First-principles data

Formula & Case & Theory & Remark & Result \\
\hline
Sc substituting for Al paired with an N vacancy at the 180° domain wall on (11$\bar{2}$0) in wurtzite AlN & armchair IDB, pair at (0.333, 0.667, 0) and (0.333, 0.667, -0.5) of nonpolar parent cell, total charge +1, DW area 107 Å²/pair & r²SCAN+rVV10 & - & shortest bond of Sc (at its best place at the wall) 1.98 Å; Bader charge of Sc (at its best place at the wall) 1.85 e; shortest bond of Sc (in its preferred domain) 2.02 Å; Bader charge of Sc (in its preferred domain) 1.80 e \\
an adlayer of OH on Si-terminated NbSi2(10-12) & 1.53 nm² cell & rev-vdW-DF2 & not checked against measurements; the surface itself rearranges; at best metastable in rev-vdW-DF2; lies above a mixture of thinner and denser layers in rev-vdW-DF2; may be far too high, as forms that rebuild the surface were set aside & mean formation energy per adsorbate (15.6 per nm², against H2O(g) and H2(g)) -0.94 eV \\
gas-phase reaction SiH3Me + HF → SiH2MeF + H2 & - & transition-state theory on CCSD(T)//PBE0-D3(BJ) & not checked against measurements; the barrier from the reactants' complex may be much higher & log10 of the rate per molecule in s⁻¹ under 100 Pa of the co-reactant (200 °C) -11.1; log10 of the rate per molecule in s⁻¹ under 100 Pa of the co-reactant (300 °C) -8.5; log10 of the rate per molecule in s⁻¹ under 100 Pa of the co-reactant (400 °C) -6.6 \\
otherwise Cl-passivated Si(001)-(2 × 1) surface & reaction H2O(g) → OH* + H* (dissociative adsorption) at the two atoms of one dimer (bare Si and bare Si), periodic cell with a 2.36 nm² cross section & HSE06-D3(BJ)//r²SCAN+rVV10 with a CCSD(T) cluster correction & r2SCAN+rVV10 missed its lab check on barriers & activation barrier (from the adsorbed state) 0.59 eV; transition-state energy (relative to the separated reactants) -0.53 eV; reverse barrier 2.32 eV \\
gaseous SiMe2(NMe2)⁻ & singlet, anion of: (dimethylamido)dimethylsilicon & ωB97X-D3(BJ) & - & Hirshfeld charge on the Si atom -0.10 e; Hirshfeld charge on each methyl ligand -0.27 e; Hirshfeld charge on the dimethylamido ligand -0.36 e \\
180° ferroelectric domain wall parallel to (100) in the polar orthorhombic (Pca2_1) phase of ZrO$_2$ & tetragonal mode not reversed, polar layers shifted ½ cell, strain ⊥ P: -1.5% along a, 0% along b & r²SCAN+rVV10 & not checked against measurements & wall energy 363.9 mJ/m²; change in polarization across the wall (with oxygen staying in its cation tetrahedron) 112.0 μC/cm²; expansion across the wall -4 pm \\
a single Ru adatom on Ru(0001) & - & RPBE & the same calculation in r2SCAN+rVV10 missed its lab check on metal adatoms; functionals disagree on its spin & adsorption energy from the free atom (negative if bound) -4.788 eV \\
amorphous InGaZnO4 of low density (5.53 g/cm³) & 12 O atoms (those within 4 Å of the defect) at an O vacancy holding one H (charge +1; as H on metal; the missing O was bonded to 2 In, 1 Ga and 1 Zn; nearest metals Ga at 1.8 Å, In at 2.2 Å, In at 2.6 Å, Zn at 3.6 Å and Zn at 3.7 Å) & r²SCAN & not checked against measurements; a learned potential made the glass; includes a lasting rearrangement of the glass; without the cell's charged background, about 0.2 eV higher per unit of positive charge & mean initial-state O 1s binding-energy shift (relative to the same atoms without the defect) -0.03 eV \\